Computed values

monoclinic GeO8SnZn4 in C2/m, no. 12, neutral oxygen monovacancy (V_O) (next to 1 Ge and 3 Zn), calculated in a cell of 28 atoms by HSE => computed largest spacing between adjacent energy levels near the Fermi level 2.155 eV, computed HOMO-LUMO gap 2.155 eV